{"compound": "Y4PtS2", "space_group": "Cmcm", "system": "(100) surface, ending in Y4PtS2 over Y4PtS2", "method": "r²SCAN", "outer atoms move out from slab middle (S) [Å]": 0.05, "outer atoms move out from slab middle (Pt) [Å]": -0.18}
{"compound": "Ba7Al4Sb9", "space_group": "Pmmn", "system": "(001) surface, ending in Sb over Ba, Ba2Sb4, 2 Al and 2 Al", "method": "r2SCAN+rVV10", "outer atoms move out from slab middle (Sb) [Å]": -0.51}
{"compound": "(101)-oriented Pt5AlP surface", "space_group": "P4/mmm", "system": "Pt-terminated, with Pt and AlP beneath", "method": "r²SCAN", "work function [eV]": 4.96}
{"compound": "TmNiBi", "space_group": "F-43m", "system": "(111) surface, ending in Bi over Ni, from the bulk band edges", "method": "r²SCAN", "remark": "4f levels left out", "ionization potential [eV]": 4.66}